DFT (PBEsol) gives ZrTiN<sub>2</sub>O (space group C2/m, No. 12) (remark: doubtful: the cell and its end members may not have kept one structure) a ΔH<sub>mix</sub> relative to Ti<sub>2</sub>N<sub>2</sub>O (C2/m) and Zr<sub>2</sub>N<sub>2</sub>O (C2/m) of -45.51 meV per atom.

DFT (PBEsol) predicts that Zr<sub>3</sub>TiN<sub>4</sub>O<sub>2</sub> (space group Cm, No. 8) (remark: doubtful: the cell and its end members may not have kept one structure) has a ΔH<sub>mix</sub> relative to Ti<sub>2</sub>N<sub>2</sub>O (C2/m) and Zr<sub>2</sub>N<sub>2</sub>O (C2/m) of -8.857 meV per atom.